Computed values

With r²SCAN, we obtain for orthorhombic GaAlB₂As₄ (Amm2) a lattice constant a of 3.661 Å, a lattice constant b of 7.316 Å, a lattice constant c of 10.78 Å, a density of 4.806 g/cm³ and a mean distance to the nearest neighbour of 2.219 Å. Calculations on monoclinic Ag₂Fe₂SeTe₃ (C2) with r²SCAN (remark: not the ground state) yield a lowest optical phonon at the zone centre (negative if imaginary) of 33.55 cm⁻¹. Calculations on monoclinic NiHf (P2₁/m) with vdW-DF-cx (remark: without LO-TO splitting) yield a highest zone-center phonon frequency of 235 cm⁻¹. Calculations on AcAgOSe (P4/nmm) with MACE-MPA-0+D3(BJ) (machine-learned potential) yield an elastic constant C11 of 153.8 GPa, an elastic constant C12 of 56.15 GPa, an elastic constant C13 of 59.77 GPa, an elastic constant C33 of 100.2 GPa and an elastic constant C44 of 40.71 GPa. Calculations on monoclinic MgCdSi₂Sb₂P₂ (C2) with PET-OMat-S (machine-learned potential) yield a transverse speed of sound in a polycrystal of 2.554 km/s and an elastic Debye temperature of 287.1 K. With r²SCAN, we obtain for Ruddlesden–Popper Sr₄Ti₃O₁₀ (ε_biax = -0.5% in the (001) plane) an energy relative to the unstrained cell of 0.668 meV/atom and a mean in-plane stress, positive in tension of -1.714 GPa. With HSE, we obtain for chalcopyrite ZnGeAs₂ (I4̄2d) a calculated smallest direct gap of 1.055 eV. In the lab, it shows a band gap of 1.15 eV (chalcopyrite, 300 K). With LDA, we obtain for beta-Y₂Si₂O₇ (C2/m) a formation energy of -3.63 eV per atom. Calculations on BaSiTe3 (P-1) with GGA-PBEsol (remark: doubtful) yield a static dielectric constant of 18.4. With PET-OMat-S (machine-learned potential), we obtain for tetragonal Mg₂Sc₂Ir₄B (I4/mmm) (remark: without LO-TO splitting) a highest zone-center phonon frequency of 678 cm⁻¹. Calculations on tetragonal Ta₃TiV₂C₆ (P4mm) with r2SCAN+SOC yield a formation energy of -0.72 eV per atom. Calculations on K2H2IBr3 (P3m1) with GGA-PBEsol yield a mean electronic relative permittivity of 2.516, a long-wavelength refractive index (mean over directions) of 1.586 and a birefringence (extraordinary less ordinary index) of 0.290. Calculations on monoclinic Rb₂TlInO₄ (P2/m) (under biaxial strain of +2% in the (010) plane, other dimensions fixed) with HSE yield a calculated band gap of 2.33 eV. With r²SCAN, we obtain for orthorhombic Ba₆ZrSe₅S₃ (Fmm2) a static dielectric constant of 13.6. Calculations on hexagonal BeO (P6₃/m) (under an applied pressure of 3 GPa) with GGA-PBEsol yield a calculated band gap of 6.50 eV. Experiment gives BeO (P63mc) at ambient pressure a band gap of 10.6 eV. Calculations on tetragonal Sr₂AlO₃H (I4mm) with GGA-PBEsol yield a volume of 12.8 Å³ per atom. With HSE, we obtain for In4AlPAs4 (R3m) (-3% uniaxial strain along [11-20], other dimensions held) (remark: without LO-TO splitting) a highest zone-center phonon frequency of 374 cm⁻¹. Calculations on monoclinic NaTaOCl₄ (C2) (ε_biax = -0.8% in the (100) plane) with rVV10 yield a longest distance from O to its first shell of neighbours of 1.927 Å and a strain normal to the (100) plane of 0.504 %. With GGA-PBEsol, we obtain for tetragonal Ca₂VO₄ (I4/mmm) (at the lattice parameters of Sr₂VO₄) a lowest optical phonon at the zone centre (negative if imaginary) of 61.35 cm⁻¹. Calculations on orthorhombic ScAgZrS₄ (Imma) with r²SCAN yield a mean electron effective mass of 0.37 electron masses. Calculations on tetragonal Li₂ZnGeTe₄ (I4̄2m) with r2SCAN+SOC yield a hole mass (harmonic mean over directions) of 0.271 m_e. Calculations on cubic Li₂BeSi (F4̄3m) with GGA-PBEsol (remark: doubtful) yield a mean electronic relative permittivity of 18.45 and a long-wavelength refractive index (mean over directions) of 4.295. With MVS, we obtain for trigonal MgMn₂P₂ (P3̄m1) a density of states within about 0.2 eV of the Fermi level of 0.479 states/eV per atom, a spin polarisation near the Fermi level of -9.88 % and a largest spin moment on one atom of 2.375 μB. Calculations on Ga5P3Sb2 (R3m) with r²SCAN yield a formation energy of -0.32 eV per atom. With PET-OMAD-S+D3(BJ) (machine-learned potential), we obtain for rhombohedral MgLu₂HfO₆ (R3̄) (remark: without LO-TO splitting) a highest zone-center phonon frequency of 662 cm⁻¹. With GGA-PBEsol, we obtain for tetragonal BaAl₄ (I4/mmm) a volume of 22.9 Å³ per atom. Calculations on hexagonal LaScO₃ (P6̄m2) with HSE yield a mean electron effective mass of 0.51 electron masses. Calculations on TeO3 (R-3c) (-1.6% uniaxial strain along [0001]) with r²SCAN yield an energy relative to the unstrained cell of 2.036 meV/atom and a uniaxial stress, positive in tension of -3.420 GPa. Calculations on α-B (R-3m) (+0.75% uniaxial strain along [11-20]) with TPSS yield a calculated smallest direct gap of 2.005 eV. As measured, B (amorphous) has a smallest direct gap of 2.08 eV (298 K, onset of direct absorption, tentative assignment, 0.37 um film, optical absorption). Calculations on Hg2MgSTe2 (Cm) with GGA-PBEsol (remark: doubtful: the gap is so narrow that the bands may be crossed or inverted) yield a calculated band gap of 0.05 eV. With GGA-PBEsol, we obtain for tetragonal CsK₄CuO₂Se (P4/mmm) (uniaxially strained by -1.5% along [001]) a volume of 28.2 Å³ per atom. Calculations on monoclinic SrMg₃SnN₄ (Cm) with rMS-RPBEl yield a volume of 14.6 Å³ per atom.